r²SCAN ΔSCF predicts that B on the Be site (B_Be) in wurtzite BeO (charge +1, atom: O with 1 B at 1.51 Å and 3 Be at 1.73 Å, 1.5 Å from the defect) (remark: such values missed their lab check) has an O 1s core-electron binding energy shift (ΔCEBE) relative to the pristine lattice of 1.54 eV, an O 1s initial-state CLS vs. defect-free bulk of 1.66 eV and a final-state term of the O 1s CLS (referenced to the defect-free bulk) of -0.12 eV.
BEEF-vdW on rescaled rev-vdW-DF2 geometries gives a single Ge_Al defect in the first atomic layer of Al3Sc(111) (Al/Sc termination) (remark: the same calculation in rev-vdW-DF2 missed its lab check on pure metals) a substitutional energy of Ge at the Al site (μ_Ge and μ_Al from the pure solids) of -0.49 eV and an E_segr from a like site at 4.9 Å depth to this site (negative if exothermic) of -0.60 eV.
PBEsol on r²SCAN+rVV10 geometries predicts that Ga_Al substitutional defect at the 180° DW on (11-20) in wz-AlN (armchair 180° wall, charge state 0, A = 107 Å² per defect, wall moved as a whole and held flat) (remark: not checked against measurements) has an activation energy of the single wall step that crosses the defect, taken in the easier direction of 1.877 eV, an activation energy for the domain wall to step through the defect (harder direction) of 1.877 eV, an overall DW propagation barrier across the defect site (easier direction) of 1.979 eV, a highest overall energy barrier for domain-wall motion past the defect in the harder direction of 1.979 eV and an activation energy for motion of an equal area of pristine domain wall of 1.873 eV.
rev-vdW-DF2//r²SCAN+rVV10 gives SiH2(NEt2)2 adsorbed on amorphous HfO2 with 6.7 OH per nm² (coverage 0.42 per nm², intact) (remark: not checked against measurements; one small patch, and a learned potential made the glass) an E_ads (negative for stable adsorption) of -1.11 eV.
r²SCAN on HSE06 geometries predicts that a complex of Ge on the Si site and the H interstitial (Ge_Si–H_i) in quartz (SiO2) (space group P3221, no. 154) (0 charge state, S = 1/2, symmetry close to C1) (remark: this charge is never the stable one) has a sum of Ge atomic spin populations of 0.53 electrons, a sum of H atomic spin populations of 0.00 electrons, a sum of O atomic spin populations of 0.46 electrons and a sum of Si atomic spin populations of 0.01 electrons.
GGA-PBEsol predicts that rutile-type TiO2 with 1 Al and 1 Ta substituted on the Ti sublattice per 8-formula-unit cell (lowest-energy ordering found, (110) film commensurate with its IrO2 substrate, monoclinic Cm, ideal rutile axes chosen so that a ≤ b, single domain, mechanically clamped response at 0 K) (remark: the same calculation in r2SCAN+rVV10 missed its lab check; for one orientation of the dopants; the cell is polar, so this may be a frozen ferroelectric's response; undoped rutile TiO2 comes out much too soft) has an out-of-plane dielectric constant between fields of ±1 MV/cm of 94.3, an out-of-plane induced polarization at 1 MV/cm (stiffer sense) of 7.40 μC/cm2 and an out-of-plane Wst at 1 MV/cm (stiffer field polarity) of 3.68 J/cm³.
r²SCAN+rVV10 gives an adsorbed rhodium cluster of 5 atoms on graphene (most stable horizontal arrangement) a shortest intracluster Rh–Rh distance of 2.53 Å, a d_min to surface C of 2.12 Å, a Bader charge transfer from the cluster to the support (positive when the cluster loses electrons) of 0.64 e, a Hirshfeld-partitioned net spin moment on the supported cluster of 4.6 μB and an E_adh (vs. isolated cluster at its as-adsorbed geometry, positive if bound) of 2.98 eV.
r²SCAN with a full core hole gives an O atom (neighbours Zn at 1.96 Å (which has 4 O), In at 2.10 Å (6 O), In at 2.12 Å (5 O), In at 2.30 Å (6 O)) in amorphous In-Ga-Zn oxide (In:Ga:Zn = 2:1:1) (defect-free, quenched sample 4, 1 eV broadening, energy scale calibrated to ZnO's measured peak) (remark: not checked against measurements; a learned potential made the glass) an O K-edge σ_abs at peak 1 of 2 of 0.98 Mb and an O K-edge absorption cross section at the 2nd of 2 peaks of 0.88 Mb.
RPBE//r²SCAN+rVV10 gives the removal of one surface atom as Cu(g) on Br-adsorbed Cu(110) (θ = 1.4 Br/nm², initially adsorbate-free surface) (periodic surface cell, 0.72 nm² in area) (remark: not checked against measurements; an upper bound) a ΔE_rem (minimum over sites found, any ligands supplied by the surface) of 3.28 eV.
CCSD(T)//ωB97X-D3(BJ) predicts that the gas-phase dissociative electron attachment e⁻ + SiMeI → SiMe⁻ + I (remark: not checked against measurements) has a thermodynamic threshold (T = 0 K) of 2.18 eV.
HSE06 on r²SCAN+rVV10 geometries gives polar orthorhombic (Pca21) ZrO2 with Sr on 3.12% of the cation sites and compensating vacancies on 1.56% of the O sites ((111) film at 0% biaxial strain, one quasi-random Zr31SrO63 cell, uniform polarization reversal through the tetragonal structure) (remark: not checked against measurements) a switching barrier Eb of 36.0 meV per formula unit.
HSE gives Sn-doped polar orthorhombic (Pca2_1) HfO2 with Sn on 3.12% of the cation sites and uncompensated vacancies on 1.56% of the O sites (zero pressure, one Hf31SnO63 SQS) (remark: not checked against measurements) a Hill average of the bulk modulus, KH of 205 GPa and a shear modulus (Voigt–Reuss–Hill average) of 111 GPa.